DFT results

1. KInTe2 (100) surface (I4/mcm), 4.3-Å-thick slab: r2SCAN+SOC surface energy 0.19 J/m2
2. Se (Cmcm): DFT (PBEsol) lattice constant a 12.27 Å, lattice constant b 3.837 Å, lattice constant c 5.575 Å, density 5.994 g/cm³, mean distance to the nearest neighbour 2.597 Å, shortest distance between two atoms 2.597 Å; vs experimental value: Se (grey, P3121): density 4.82 g/cm³ (293 K)
3. Ba2LaRuO6 (R-3), As substituting for O, 1 in 18: r2SCAN+D3(BJ) (remark: not the ground state; doubtful: it includes the strain energy of another functional's geometry) substitution energy 5.43 eV
4. cobalt distannide (I4/mcm), Cu substitutional on Co (CuCo), 1 out of 8: DFT (PBEsol) substitution energy 0.46 eV
5. TaW3Mo3N7 (Cm), Cr substituting for Mo (site 1 of 3), 1 in 9: r2SCAN meta-GGA substitution energy -1.07 eV
6. MnBi2S4 (P-1): DFT (PBEsol) (remark: not the ground state; doubtful: it relaxed to a cell whose proportions differ from the given one's by over 8%) calculated widest gap near the Fermi level 0.221 eV, calculated gap between filled and empty levels 0.221 eV
7. CaB2NbO6 (R-3): r2SCAN meta-GGA density of states within about 0.4 eV of the Fermi level 0.680 states/eV per atom
8. Na2BaSiSe4 (I-42m), neutral Se on the Na site (SeNa), 32-atom supercell: DFT (PBEsol) net spin moment of the cell 1 μB, largest spin moment on one atom 0.424 μB